At the r2SCAN+rVV10 level, potassium holmium protactinium sulfide (K$_2$Ho$_2$PaS$_6$) in C2/m shows an enthalpy of formation of -2.11 eV atom⁻¹.

According to DFT (r2SCAN), Y$_2$MgCo$_2$ intermetallic in Immm has an enthalpy of formation of -0.06 eV atom⁻¹.

According to DFT (r2SCAN), AgInSn$_2$ intermetallic in R3m has an enthalpy of formation of 0.12 eV atom⁻¹.

At the r2SCAN+rVV10 level, lithium hypophosphite in C2/m shows an enthalpy of formation of -1.49 eV atom⁻¹.

According to r2SCAN+rVV10, BaAu$_2$InBi intermetallic in I-4m2 has an enthalpy of formation of -0.57 eV atom⁻¹.

According to r2SCAN+U, RbMnCl3·2H2O in P-1 has an enthalpy of formation of -1.47 eV atom⁻¹.

According to r2SCAN+rVV10, C$_8$H$_{12}$N$_2$S$_2$Zn$_2$ in Cmc2$_1$ has an enthalpy of formation of -0.24 eV atom⁻¹.

According to DFT (r2SCAN), BaPdZnIn$_2$ intermetallic in P4/nmm has an enthalpy of formation of -0.53 eV atom⁻¹.

At the r2SCAN+U level, cesium lithium chromium oxide (Cs$_2$LiCrO$_4$) in Cc shows an enthalpy of formation of -2.08 eV atom⁻¹.

At the r2SCAN+U+rVV10 level, rubidium potassium chromium bromide (Rb$_3$K$_3$CrBr$_8$) in C2/m shows an enthalpy of formation of -1.75 eV atom⁻¹.

At the r2SCAN+rVV10 level, HgBaSiSe$_4$ in Ama2 shows an enthalpy of formation of -1.05 eV atom⁻¹.

According to DFT (r2SCAN), sodium tantalum niobium nitride (Na$_2$TaNbN$_4$) in P2/m has an enthalpy of formation of -1.05 eV atom⁻¹.

According to DFT (r2SCAN), La3Rh2Ge4 in C2/m has an enthalpy of formation of -0.95 eV atom⁻¹.

According to DFT (r2SCAN), SrCu$_2$Zn$_2$ intermetallic in I4/mmm has an enthalpy of formation of -0.12 eV atom⁻¹.

At the DFT (r2SCAN) level, BaAgGa intermetallic in P2$_1$3 shows an enthalpy of formation of -0.39 eV atom⁻¹.

At the r2SCAN+rVV10 level, zinc indium tin chloride (ZnInSnCl$_5$) in C2/c shows an enthalpy of formation of -1.19 eV atom⁻¹.

According to DFT (r2SCAN), MgTi$_5$Pt$_6$ intermetallic in Immm has an enthalpy of formation of -0.95 eV atom⁻¹.

According to r2SCAN+rVV10, C$_{30}$H$_{30}$O$_6$S$_2$ in C2 has an enthalpy of formation of -0.14 eV atom⁻¹.

According to r2SCAN+rVV10, BaTlPS$_4$ in P2$_1$/m has an enthalpy of formation of -1.13 eV atom⁻¹.

At the DFT (r2SCAN) level, praseodymium cobalt germanide (Pr$_2$Co$_3$Ge$_5$) in Ibam shows an enthalpy of formation of -0.52 eV atom⁻¹.

At the DFT (r2SCAN) level, cobalt telluride (Co$_3$Te$_4$) in C2/m shows an enthalpy of formation of -0.09 eV atom⁻¹.

At the DFT (r2SCAN) level, BaGeS$_2$O$_8$ in R-3m shows an enthalpy of formation of -1.85 eV atom⁻¹.

According to DFT (r2SCAN), Zr$_8$Rh intermetallic in I4/mmm has an enthalpy of formation of -0.10 eV atom⁻¹.

According to DFT (r2SCAN), Zr2VNi4As4 in Pm has an enthalpy of formation of -0.73 eV atom⁻¹.

At the DFT (r2SCAN) level, TiTaPt$_6$ intermetallic in P4/mmm shows an enthalpy of formation of -0.76 eV atom⁻¹.

At the DFT (r2SCAN) level, Li$_2$BaMgP$_2$O$_8$ in P-3 shows an enthalpy of formation of -2.85 eV atom⁻¹.

At the r2SCAN+rVV10 level, C10H12Cl4CoN2 in P-1 shows an enthalpy of formation of -0.28 eV atom⁻¹.

At the DFT (r2SCAN) level, KRa2BiO5 in Immm shows an enthalpy of formation of -1.94 eV atom⁻¹.

According to DFT (r2SCAN), Ni$_5$IrGa$_6$ intermetallic in C2/m has an enthalpy of formation of -0.36 eV atom⁻¹.

At the r2SCAN+U level, ferric molybdate in P-1 shows an enthalpy of formation of -1.83 eV atom⁻¹. In experiments on Fe2Mo3O12 (P21/c), the formation enthalpy is -702 kcal/mol (298 K).

At the DFT (r2SCAN) level, Ba3Sr in P-6m2 shows an enthalpy of formation of -0.05 eV atom⁻¹.

At the r2SCAN+rVV10 level, C$_{10}$H$_{19}$Cl$_2$N$_5$O$_2$ in P-1 shows an enthalpy of formation of -0.36 eV atom⁻¹.